Computed values

A (10-10)-oriented surface of CuZn (R-3m, rhombohedral) (slab thickness = 3.8 Å) was studied in PBEsol, where its avg. NN distance rNN equals 2.483 Å, its film thickness measured between the outermost atomic centers equals 2.391 Å and its shortest interatomic distance d_min equals 2.460 Å.
Within PBEsol, a neutral Sn vacancy in GeSi₂C₂Sn (I-4m2, tetragonal) (relative to the pure elements, supercell of 30 atoms) is found to have an E_f of 2.88 eV.